LaIn4AgS8 (R3m) was studied in DFT-PBEsol, where its mean atomic volume equals 23.8 Å3/atom.

Y4BNS2 (P2/m) was studied in DFT (r2SCAN), where its mean atomic volume equals 19.1 Å3/atom.

La2Ni3Ge (P-6m2) (+0.5% biaxial strain in the (0001) plane) was studied in HISS+SOC, where its mean atomic volume equals 20.2 Å3/atom.

Within DFT (r2SCAN), GaTiZr4 (P4/mmm) is found to have a mean atomic volume of 20.9 Å3/atom.